DFT results

Task: estimate the r2SCAN result for Ba2Ti3Ir4O18 (P21/c).
Answer: per-atom electron population of the occupied Ba(5p) states 5.9, Ba 5p-band center vs. VBM (occupied states) -11.23 eV, per-atom electron population of the occupied Ti(3d) states 1.9, Ti 3d-band center vs. VBM (occupied states) -4.20 eV, per-atom electron population of the occupied Ir(5d) states 6.4 and Ir 5d-band center vs. VBM (occupied states) -4.35 eV

Task: estimate the r2SCAN+rVV10 result for TlPdUSe3 (Cmcm, No. 63).
Answer: per-atom electron population of the occupied U(5f) states 2.9, U 5f-band center vs. VBM (occupied states) -1.01 eV, per-atom electron population of the occupied Se(4p) states 4.3 and Se 4p-band center vs. VBM (occupied states) -3.05 eV

Task: estimate the r2SCAN result for MAX-phase Ti2GeC.
Answer: per-atom electron population of the occupied Ti(3d) states 2.9, Ti 3d-band center vs. EF (occupied states) -2.69 eV, per-atom electron population of the occupied Ge(4s) states 1.5, Ge 4s-band center vs. EF (occupied states) -8.76 eV, per-atom electron population of the occupied Ge(4p) states 2.9 and Ge 4p-band center vs. EF (occupied states) -3.23 eV

Task: estimate the r2SCAN result for TaMoFe (P4/nmm, No. 129).
Answer: per-atom electron population of the occupied Ta(5d) states 4.0, Ta 5d-band center vs. EF (occupied states) -2.52 eV, per-atom electron population of the occupied Mo(4d) states 5.2, Mo 4d-band center vs. EF (occupied states) -2.54 eV, per-atom electron population of the occupied Fe(3d) states 6.7 and Fe 3d-band center vs. EF (occupied states) -2.35 eV

Task: estimate the r2SCAN result for Sr3In9Sn2 (Immm, No. 71).
Answer: per-atom electron population of the occupied In(5s) states 1.2, In 5s-band center vs. EF (occupied states) -5.49 eV, per-atom electron population of the occupied In(5p) states 2.2, In 5p-band center vs. EF (occupied states) -2.99 eV, per-atom electron population of the occupied Sn(5s) states 1.5 and Sn 5s-band center vs. EF (occupied states) -6.90 eV

Task: estimate the r2SCAN result for CaCuZn (Pnma, No. 62).
Answer: per-atom electron population of the occupied Cu(3d) states 9.9, Cu 3d-band center vs. EF (occupied states) -3.01 eV, per-atom electron population of the occupied Zn(3d) states 10 and Zn 3d-band center vs. EF (occupied states) -7.35 eV

Task: estimate the r2SCAN+U result for YUF6 (Fm-3m, No. 225).
Answer: per-atom electron population of the occupied Y(4d) states 0.9, Y 4d-band center vs. VBM (occupied states) -7.38 eV, per-atom electron population of the occupied U(6d) states 0.8, U 6d-band center vs. VBM (occupied states) -7.32 eV, per-atom electron population of the occupied U(5f) states 3.2 and U 5f-band center vs. VBM (occupied states) -0.02 eV

Task: estimate the r2SCAN+U result for Ce2Si2O7 (P21/c, No. 14).
Answer: per-atom electron population of the occupied O(2p) states 5.0 and O 2p-band center vs. VBM (occupied states) -4.86 eV

Q: What does r2SCAN give for MgMn2S4 (Imma, No. 74)?
A: The per-atom electron population of the occupied Mn(3d) states is 5.2, the Mn 3d-band center vs. VBM (occupied states) is -3.38 eV, the per-atom electron population of the occupied S(3p) states is 4.9 and the S 3p-band center vs. VBM (occupied states) is -3.33 eV.

Task: estimate the r2SCAN+U+rVV10 result for HfTiI6 (C2/m, No. 12).
Answer: per-atom electron population of the occupied Hf(5d) states 2.7, per-atom electron population of the occupied Ti(3d) states 2.7, Ti 3d-band center vs. VBM (occupied states) -1.26 eV, per-atom electron population of the occupied I(5p) states 5.3 and I 5p-band center vs. VBM (occupied states) -2.60 eV

Task: estimate the r2SCAN+rVV10 result for C7H7NO4S (P21/c, No. 14).
Answer: per-atom electron population of the occupied N(2p) states 2.0, N 2p-band center vs. VBM (occupied states) -7.22 eV, per-atom electron population of the occupied S(3p) states 1.8 and S 3p-band center vs. VBM (occupied states) -6.09 eV

Task: estimate the r2SCAN result for V4NiGa (Cmmm, No. 65).
Answer: per-atom electron population of the occupied Ga(4p) states 2.7 and Ga 4p-band center vs. EF (occupied states) -3.37 eV

Task: estimate the r2SCAN result for Cs2TiH4F10 (P21/c, No. 14).
Answer: per-atom electron population of the occupied F(2p) states 5.6 and F 2p-band center vs. VBM (occupied states) -1.22 eV

Q: What does r2SCAN give for HfZrCu2Ge4 (P4mm)?
A: The per-atom electron population of the occupied Hf(5d) states is 3.2, the Hf 5d-band center vs. EF (occupied states) is -2.58 eV, the per-atom electron population of the occupied Zr(4d) states is 3.2, the Zr 4d-band center vs. EF (occupied states) is -2.25 eV, the per-atom electron population of the occupied Cu(3d) states is 9.7 and the Cu 3d-band center vs. EF (occupied states) is -3.37 eV.

Task: estimate the r2SCAN result for La3PdO6 (R-3, No. 148).
Answer: per-atom electron population of the occupied O(2p) states 4.8 and O 2p-band center vs. VBM (occupied states) -2.41 eV

Q: What does r2SCAN give for TiMn4Co10Ga5 (R-3m, No. 166)?
A: The per-atom electron population of the occupied Ga(4s) states is 1.2, the Ga 4s-band center vs. EF (occupied states) is -7.57 eV, the per-atom electron population of the occupied Ga(4p) states is 2.7 and the Ga 4p-band center vs. EF (occupied states) is -3.72 eV.

Q: What does r2SCAN give for Sr2Rh3PtSn4 (P-4m2, No. 115)?
A: The per-atom electron population of the occupied Rh(4d) states is 8.6, the Rh 4d-band center vs. EF (occupied states) is -2.28 eV, the per-atom electron population of the occupied Pt(5d) states is 9.2, the Pt 5d-band center vs. EF (occupied states) is -3.51 eV, the per-atom electron population of the occupied Sn(5s) states is 1.5 and the Sn 5s-band center vs. EF (occupied states) is -7.82 eV.

Task: estimate the r2SCAN result for RbCdHfF7 (Cmcm, No. 63).
Answer: per-atom electron population of the occupied Rb(4p) states 6.0, Rb 4p-band center vs. VBM (occupied states) -6.99 eV, per-atom electron population of the occupied Cd(4d) states 10, Cd 4d-band center vs. VBM (occupied states) -4.54 eV, per-atom electron population of the occupied Hf(5d) states 1.4 and Hf 5d-band center vs. VBM (occupied states) -2.92 eV

Task: estimate the r2SCAN result for Ti4W2C3P3 (C2/c, No. 15).
Answer: per-atom electron population of the occupied Ti(3d) states 2.9, Ti 3d-band center vs. EF (occupied states) -3.23 eV, per-atom electron population of the occupied W(5d) states 4.9, W 5d-band center vs. EF (occupied states) -4.16 eV, per-atom electron population of the occupied C(2p) states 3.3 and C 2p-band center vs. EF (occupied states) -4.56 eV

Q: What does r2SCAN give for Y2MgCo5B2 (P4/mbm)?
A: The per-atom electron population of the occupied Y(4d) states is 2.4, the Y 4d-band center vs. EF (occupied states) is -2.39 eV, the per-atom electron population of the occupied Co(3d) states is 7.9, the Co 3d-band center vs. EF (occupied states) is -1.66 eV, the per-atom electron population of the occupied B(2p) states is 2.7 and the B 2p-band center vs. EF (occupied states) is -3.58 eV.

Q: What does r2SCAN+rVV10 give for C14H12MnNO3 (P-1, No. 2)?
A: The per-atom electron population of the occupied C(2p) states is 2.7, the C 2p-band center vs. VBM (occupied states) is -5.13 eV, the per-atom electron population of the occupied O(2p) states is 4.5 and the O 2p-band center vs. VBM (occupied states) is -6.12 eV.

Q: What does r2SCAN+rVV10 give for Ac2NI3 (C2/m, No. 12)?
A: The per-atom electron population of the occupied Ac(6d) states is 1.6, the Ac 6d-band center vs. VBM (occupied states) is -2.09 eV, the per-atom electron population of the occupied Ac(5f) states is 0.4, the Ac 5f-band center vs. VBM (occupied states) is -1.90 eV, the per-atom electron population of the occupied N(2p) states is 3.9 and the N 2p-band center vs. VBM (occupied states) is -0.71 eV.

Task: estimate the r2SCAN result for ThHfN2Se (P21/m, No. 11).
Answer: per-atom electron population of the occupied N(2p) states 4.0, N 2p-band center vs. VBM (occupied states) -2.31 eV, per-atom electron population of the occupied Se(4p) states 4.7 and Se 4p-band center vs. VBM (occupied states) -1.73 eV

Q: What does r2SCAN give for Y3AuGa12 (P4/mmm)?
A: The per-atom electron population of the occupied Y(4d) states is 2.4, the Y 4d-band center vs. EF (occupied states) is -2.64 eV, the per-atom electron population of the occupied Au(5d) states is 9.5, the Au 5d-band center vs. EF (occupied states) is -5.30 eV, the per-atom electron population of the occupied Ga(4s) states is 1.1 and the Ga 4s-band center vs. EF (occupied states) is -6.00 eV.

Task: estimate the r2SCAN result for Sc3AuN (C2/c, No. 15).
Answer: per-atom electron population of the occupied Sc(3d) states 1.8, Sc 3d-band center vs. EF (occupied states) -2.07 eV, per-atom electron population of the occupied Au(5d) states 9.5, Au 5d-band center vs. EF (occupied states) -4.88 eV, per-atom electron population of the occupied N(2p) states 4.3 and N 2p-band center vs. EF (occupied states) -3.99 eV

Task: estimate the r2SCAN result for BaAg2TiO4 (I222, No. 23).
Answer: per-atom electron population of the occupied Ag(4d) states 9.8, Ag 4d-band center vs. VBM (occupied states) -3.35 eV, per-atom electron population of the occupied Ba(5p) states 5.9, Ba 5p-band center vs. VBM (occupied states) -12.53 eV, per-atom electron population of the occupied Ti(3d) states 2.1 and Ti 3d-band center vs. VBM (occupied states) -4.08 eV

Q: What does r2SCAN+rVV10 give for AuScTe2 (Amm2)?
A: The per-atom electron population of the occupied Te(5p) states is 4.5 and the Te 5p-band center vs. EF (occupied states) is -2.98 eV.

Q: What does r2SCAN give for Y2Ga2GeSi (Amm2, No. 38)?
A: The per-atom electron population of the occupied Y(4d) states is 2.2, the Y 4d-band center vs. EF (occupied states) is -2.56 eV, the per-atom electron population of the occupied Ga(4s) states is 1.1, the Ga 4s-band center vs. EF (occupied states) is -6.52 eV, the per-atom electron population of the occupied Ga(4p) states is 2.1 and the Ga 4p-band center vs. EF (occupied states) is -3.87 eV.

Q: What does r2SCAN+rVV10 give for Y5AuSb2 (Pnma, No. 62)?
A: The per-atom electron population of the occupied Y(4d) states is 2.1, the Y 4d-band center vs. EF (occupied states) is -2.03 eV, the per-atom electron population of the occupied Au(5d) states is 9.4, the Au 5d-band center vs. EF (occupied states) is -5.37 eV, the per-atom electron population of the occupied Sb(5s) states is 1.5 and the Sb 5s-band center vs. EF (occupied states) is -9.95 eV.

Q: What does r2SCAN+rVV10 give for Sc3In2Te6 (C2/m, No. 12)?
A: The per-atom electron population of the occupied Sc(3d) states is 1.7, the Sc 3d-band center vs. EF (occupied states) is -2.29 eV, the per-atom electron population of the occupied In(5s) states is 1.6, the In 5s-band center vs. EF (occupied states) is -3.74 eV, the per-atom electron population of the occupied In(5p) states is 1.3 and the per-atom electron population of the occupied Te(5s) states is 1.7.

Task: estimate the r2SCAN result for Hf2MoAg (P4/mmm).
Answer: per-atom electron population of the occupied Hf(5d) states 3.0, Hf 5d-band center vs. EF (occupied states) -1.95 eV, per-atom electron population of the occupied Mo(4d) states 5.5, Mo 4d-band center vs. EF (occupied states) -1.72 eV, per-atom electron population of the occupied Ag(4d) states 9.7 and Ag 4d-band center vs. EF (occupied states) -5.53 eV

Task: estimate the r2SCAN result for BaNiCuSi (P63mc, No. 186).
Answer: per-atom electron population of the occupied Ba(5p) states 6.0, Ba 5p-band center vs. EF (occupied states) -14.02 eV, per-atom electron population of the occupied Ni(3d) states 9.0, Ni 3d-band center vs. EF (occupied states) -1.79 eV, per-atom electron population of the occupied Cu(3d) states 9.7 and Cu 3d-band center vs. EF (occupied states) -3.50 eV